With HSE06, we obtain for a nanosheet of rhombohedral Zn2PBr (R3m, No. 160) (2L) (remark: doubtful) an ionization potential (IP) of 4.60 eV.
Calculations on a sheet of Al4Ga2Te3Se3 with PBEsol+D3(BJ) (remark: doubtful) yield an ionization potential (IP) of 5.07 eV.
Calculations on the (11-20) facet of trigonal ScYAlN3 (P3m1, No. 156) (thickness t = 9.5 Å) with PBE yield an ionization potential (IP) of 3.10 eV.
With LDA, we obtain for the (001) surface of θ-Al2O3 (C2/m) (5.5 Å film) an ionization potential (IP) of 7.00 eV.
Calculations on the (11-20) facet of hexagonal BaAgAs (P63/mmc, No. 194) (thickness t = 4.6 Å) with WC yield an ionization potential (IP) of 3.17 eV.
With PBEsol, we obtain for the (11-20) facet of rhombohedral Zr2IrAuSn2 (R3m, No. 160) (thickness t = 4.5 Å) an ionization potential (IP) of 4.18 eV.
With PBE+D4, we obtain for the (001) surface of LaLuO3 (P21/m) (13.3 Å film) an ionization potential (IP) of 3.91 eV.
Calculations on the (100) facet of monoclinic CaMgH4 (P21/m, No. 11) (thickness t = 17.3 Å) with SCAN yield an ionization potential (IP) of 6.16 eV.
Calculations on the (001) facet of monoclinic GaAlO3 (thickness t = 16.7 Å) with HSE06@PBE yield an ionization potential (IP) of 8.01 eV.
With PBE, we obtain for the (010) surface of Ga5AlP6 (Cm) (5.8 Å film) an ionization potential (IP) of 5.51 eV.
With PBE, we obtain for the (11-20) facet of trigonal In2AlP2As (P3m1, No. 156) (thickness t = 4.2 Å) an ionization potential (IP) of 5.52 eV.
Calculations on a nanosheet of matlockite-type PbFBr (2L) with rev-vdW-DF2 yield an ionization potential (IP) of 7.24 eV.
Calculations on a nanosheet of monoclinic ordered WS1.5Se0.5 (Cm, No. 8) (2L) with PBEsol (remark: doubtful) yield an ionization potential (IP) of 4.82 eV.
With WC, we obtain for the (11-20) surface of In3P2As (P3m1) (8.4 Å film) an ionization potential (IP) of 5.12 eV.
Calculations on the (11-20) facet of rhombohedral KLuF4 (R-3m, No. 166) (thickness t = 3.9 Å) with HSE06@PBE yield an ionization potential (IP) of 9.89 eV.
With LDA, we obtain for the (010) facet of monoclinic ordered Mg0.5Zn0.5O (Cm, No. 8) (thickness t = 8.1 Å) an ionization potential (IP) of 5.93 eV.